First-principles data

Within r2SCAN ΔSCF on r2SCAN+rVV10 geometries, a C atom (in C12H16HfN; bonded to 3 H and C; one of 2 alike) of the adsorbed product of the step O-Hf(MeCp)2(OMe)* + NH3 → O-Hf(MeCp)2(NH2)* + MeOH (earlier: Hf(MeCp)2Me(OMe) binds at O-H and loses Me as CH4) on (101) face of alpha-cristobalite SiO2 carrying 4.9 hydroxyls per square nanometre as single silanols (0.61 nm⁻² coverage) (remark: not checked against measurements; the product may have lower forms) is found to have a core-level C 1s binding-energy shift (relative to C bonded to 3 H and C in gaseous Hf(MeCp)2Me(OMe)) of 0.30 eV.
A C atom (in C12H14Hf; bonded to H, 2 C and Hf; one of 8 alike) of the adsorbed product of the step O-H* + O-Hf(MeCp)2(OMe)* → (O)2Hf(MeCp)2* + MeOH (earlier: Hf(MeCp)2Me(OMe) binds at O-H and loses Me as CH4) on (-111)-oriented monoclinic HfO2 after surface hydroxylation (2.3 × 10¹⁴ terminal and 2.3 × 10¹⁴ bridging OH groups/cm²) (0.76 nm⁻² coverage) was studied in r2SCAN ΔSCF on r2SCAN+rVV10 geometries (remark: not checked against measurements; the product may have lower forms), where its core-level C 1s binding-energy shift (relative to C bonded to H, 2 C and Hf in gaseous Hf(MeCp)2Me(OMe), a mean over 4 such atoms) equals -0.09 eV, its initial-state part of the C 1s shift (relative to C bonded to H, 2 C and Hf in gaseous Hf(MeCp)2Me(OMe), a mean over 4 such atoms) equals 0.83 eV and its final-state (screening) part of the C 1s shift (relative to C bonded to H, 2 C and Hf in gaseous Hf(MeCp)2Me(OMe), a mean over 4 such atoms) equals -0.92 eV.